Formula, Space group, Functional, Shear modulus [GPa], Modulus of elasticity [GPa]
Fe2CdS4, P-3m1, r2SCAN+rVV10, 16, 43